Simulation summary

crystal & space group & functional & remark & result \\
\hline
In7P4As2Sb & R3m & PET-OMat-S (machine-learned potential) & - & elastic stiffness c44 24.07 GPa; Poisson's ratio (Hill) 0.274; Vickers hardness (empirical model) 4.014 GPa; longitudinal sound speed in the polycrystalline material 4.152 km/s; transverse wave speed c_T in a polycrystalline solid 2.315 km/s; Debye temperature from elastic constants 250.7 K \\
NaCuMgSnSe4 & I-4, tetragonal & PET-MAD-S 1.6 (machine-learned potential) & - & elastic stiffness c44 14.36 GPa; Poisson's ratio (Hill) 0.367; longitudinal sound speed in the polycrystalline material 3.762 km/s; transverse wave speed c_T in a polycrystalline solid 1.725 km/s; Debye temperature from elastic constants 193.6 K \\
SrTiGe & P4/nmm, tetragonal & SevenNet-0 (machine-learned potential) & doubtful: it relaxed to a cell whose proportions differ from the given one's by over 8% & elastic stiffness c44 6.10 GPa; Poisson's ratio (Hill) 0.300; longitudinal sound speed in the polycrystalline material 2.923 km/s; transverse wave speed c_T in a polycrystalline solid 1.562 km/s; Debye temperature from elastic constants 168.3 K \\
NaMgCuF6 & P312, trigonal & SevenNet-l3i5 (machine-learned potential) & - & elastic stiffness c44 16.59 GPa; Poisson's ratio (Hill) 0.289; longitudinal sound speed in the polycrystalline material 4.497 km/s; transverse wave speed c_T in a polycrystalline solid 2.451 km/s; Debye temperature from elastic constants 348.0 K \\